First-principles data

Compound  Symmetry  System  Functional  Result
BC/Mo(110) adsorption system  -  -  rev-vdW-DF2  shortest B–Mo bond length between adsorbate and surface 2.15 Å; shortest C–Mo bond length between adsorbate and surface 2.03 Å; r(B–C) within the adsorbate 1.47 Å
first transition state in the aqueous cleavage of the Si-C bond of Si(OH)3-CH3 (a cluster model of a low-k organosilicate) by F⁻  -  3 further explicit waters, etchant at 1 mol/L, associative path; at this point: Si-F forms  B3LYP-D4/C-PCM  interatomic distance r(Si-C) for the bond to the departing group 1.861 Å; magnitude of the imaginary vibrational frequency 153 cm⁻¹; length of the forming Si–F bond 2.182 Å; attack angle relative to the bond to the leaving group 84 deg
monoclinic ZrO2  P21/c  Rh on Zr's site  HSE06 hybrid DFT  lowest stable charge state q -3 e
gaseous Ga(MeCp)  -  name: (methylcyclopentadienyl)gallium  ωB97M-V//ωB97X-D3(BJ)  C 2p contribution to the orbital from which the electron is removed in vertical ionisation 85 %; Ga 4p contribution to the orbital from which the electron is removed in vertical ionisation 7 %; H 1s contribution to the orbital from which the electron is removed in vertical ionisation 5 %; root-mean-square (RMS) radius of the orbital from which the electron is removed in vertical ionization 1.9 Å